Simulation summary

| compound | symmetry | case | functional | result |
|---|---|---|---|---|
| CaAg2SnS4 | P-42m | - | AMSET without the carriers' screening of phonons (r2SCAN's bands fitted to HSE06's, with spin-orbit coupling) | Fröhlich scattering fraction for electrons in the impurity-free crystal at 600 K 90 %; AMSET peak σS² along the most favourable axis divided by σS² along the least favourable axis at equal n-type doping and 600 K 1.0; n-type PF_max at 600 K (AMSET, best axis) 4.0 μW/(cm K²); electrical conductivity at an electron concentration of 10¹⁹ cm⁻³ and 600 K (AMSET) 59 S/cm; AMSET carrier mobility at an n-type doping level of 10¹⁹ cm⁻³ and T = 600 K 37 cm2/V·s |
| Cu2SiSe2S | Cmc21 | - | AMSET without the carriers' screening of phonons (r2SCAN's bands fitted to HSE06's, with spin-orbit coupling) | Fröhlich scattering fraction for electrons in the impurity-free crystal at 600 K 71 %; AMSET peak σS² along the most favourable axis divided by σS² along the least favourable axis at equal n-type doping and 600 K 1.7; n-type PF_max at 600 K (AMSET, best axis) 23.0 μW/(cm K²); electrical conductivity at an electron concentration of 10¹⁹ cm⁻³ and 600 K (AMSET) 44 S/cm; AMSET carrier mobility at an n-type doping level of 10¹⁹ cm⁻³ and T = 600 K 27 cm2/V·s |
| MgHgSe2 | Pmn21 | - | AMSET without the carriers' screening of phonons (r2SCAN's bands fitted to HSE06's, with spin-orbit coupling) | Fröhlich scattering fraction for electrons in the impurity-free crystal at 600 K 98 %; AMSET peak σS² along the most favourable axis divided by σS² along the least favourable axis at equal n-type doping and 600 K 1.3; n-type PF_max at 600 K (AMSET, best axis) 3.0 μW/(cm K²); electrical conductivity at an electron concentration of 10¹⁹ cm⁻³ and 600 K (AMSET) 102 S/cm; AMSET carrier mobility at an n-type doping level of 10¹⁹ cm⁻³ and T = 600 K 64 cm2/V·s |
| Cd3SeS2 | Fdd2 | - | AMSET without the carriers' screening of phonons (r2SCAN's bands fitted to HSE06's, with spin-orbit coupling) | Fröhlich scattering fraction for electrons in the impurity-free crystal at 600 K 95 %; AMSET peak σS² along the most favourable axis divided by σS² along the least favourable axis at equal n-type doping and 600 K 1.0; n-type PF_max at 600 K (AMSET, best axis) 3.6 μW/(cm K²); electrical conductivity at an electron concentration of 10¹⁹ cm⁻³ and 600 K (AMSET) 127 S/cm; AMSET carrier mobility at an n-type doping level of 10¹⁹ cm⁻³ and T = 600 K 79 cm2/V·s |
| CdSe | P3221 | - | AMSET without the carriers' screening of phonons (r2SCAN's bands fitted to HSE06's, with spin-orbit coupling) | Fröhlich scattering fraction for electrons in the impurity-free crystal at 600 K 98 %; AMSET peak σS² along the most favourable axis divided by σS² along the least favourable axis at equal n-type doping and 600 K 1.0; n-type PF_max at 600 K (AMSET, best axis) 2.3 μW/(cm K²); electrical conductivity at an electron concentration of 10¹⁹ cm⁻³ and 600 K (AMSET) 121 S/cm; AMSET carrier mobility at an n-type doping level of 10¹⁹ cm⁻³ and T = 600 K 76 cm2/V·s |
| MgHg2Te3 | Cc | - | AMSET without the carriers' screening of phonons (r2SCAN's bands fitted to HSE06's, with spin-orbit coupling) | Fröhlich scattering fraction for electrons in the impurity-free crystal at 600 K 97 %; AMSET peak σS² along the most favourable axis divided by σS² along the least favourable axis at equal n-type doping and 600 K 1.0; n-type PF_max at 600 K (AMSET, best axis) 3.4 μW/(cm K²); electrical conductivity at an electron concentration of 10¹⁹ cm⁻³ and 600 K (AMSET) 266 S/cm; AMSET carrier mobility at an n-type doping level of 10¹⁹ cm⁻³ and T = 600 K 166 cm2/V·s |
| ZnAlSbTe | R3m | temperature: 600, carriers: electrons, doping: 19 | r2SCAN | Fröhlich scattering fraction for electrons in the impurity-free crystal at 600 K 82 %; 1/τ_POP (electrons, pure crystal, 600 K) 41.8 per ps; electrical conductivity at an electron concentration of 10¹⁹ cm⁻³ and 600 K (AMSET) 117 S/cm; deformation potential constant E1 for electrons 3.5 eV; high-frequency dielectric constant ε∞ used in the AMSET calculation 9.0 |
| AgAlGeTe4 | I-4 | - | AMSET without the carriers' screening of phonons (r2SCAN's bands fitted to HSE06's, with spin-orbit coupling) | Fröhlich scattering fraction for electrons in the impurity-free crystal at 600 K 98 %; AMSET peak σS² along the most favourable axis divided by σS² along the least favourable axis at equal n-type doping and 600 K 1.6; n-type PF_max at 600 K (AMSET, best axis) 13.0 μW/(cm K²); electrical conductivity at an electron concentration of 10¹⁹ cm⁻³ and 600 K (AMSET) 92 S/cm; AMSET carrier mobility at an n-type doping level of 10¹⁹ cm⁻³ and T = 600 K 58 cm2/V·s |
| HgAlSbTe | R3m | - | AMSET without the carriers' screening of phonons (r2SCAN's bands fitted to HSE06's, with spin-orbit coupling) | Fröhlich scattering fraction for electrons in the impurity-free crystal at 600 K 96 %; AMSET peak σS² along the most favourable axis divided by σS² along the least favourable axis at equal n-type doping and 600 K 1.3; n-type PF_max at 600 K (AMSET, best axis) 6.2 μW/(cm K²); electrical conductivity at an electron concentration of 10¹⁹ cm⁻³ and 600 K (AMSET) 495 S/cm; AMSET carrier mobility at an n-type doping level of 10¹⁹ cm⁻³ and T = 600 K 309 cm2/V·s |
| MgCdTeSe | R3m | - | AMSET without the carriers' screening of phonons (r2SCAN's bands fitted to HSE06's, with spin-orbit coupling) | Fröhlich scattering fraction for electrons in the impurity-free crystal at 600 K 97 %; AMSET peak σS² along the most favourable axis divided by σS² along the least favourable axis at equal n-type doping and 600 K 1.1; n-type PF_max at 600 K (AMSET, best axis) 4.1 μW/(cm K²); electrical conductivity at an electron concentration of 10¹⁹ cm⁻³ and 600 K (AMSET) 117 S/cm; AMSET carrier mobility at an n-type doping level of 10¹⁹ cm⁻³ and T = 600 K 73 cm2/V·s |
| scheelite SrWO4 | I41/a | - | AMSET without the carriers' screening of phonons (r2SCAN's bands fitted to HSE06's, with spin-orbit coupling) | Fröhlich scattering fraction for electrons in the impurity-free crystal at 600 K 98 %; AMSET peak σS² along the most favourable axis divided by σS² along the least favourable axis at equal n-type doping and 600 K 3.5; n-type PF_max at 600 K (AMSET, best axis) 2.1 μW/(cm K²); electrical conductivity at an electron concentration of 10¹⁹ cm⁻³ and 600 K (AMSET) 1 S/cm; AMSET carrier mobility at an n-type doping level of 10¹⁹ cm⁻³ and T = 600 K 0.0 cm2/V·s |
| FeSbSe | P21/c | - | AMSET without the carriers' screening of phonons (r2SCAN's bands fitted to HSE06's, with spin-orbit coupling) | Fröhlich scattering fraction for electrons in the impurity-free crystal at 600 K 75 %; AMSET peak σS² along the most favourable axis divided by σS² along the least favourable axis at equal n-type doping and 600 K 2.8; n-type PF_max at 600 K (AMSET, best axis) 79.7 μW/(cm K²); electrical conductivity at an electron concentration of 10¹⁹ cm⁻³ and 600 K (AMSET) 12 S/cm; AMSET carrier mobility at an n-type doping level of 10¹⁹ cm⁻³ and T = 600 K 8 cm2/V·s |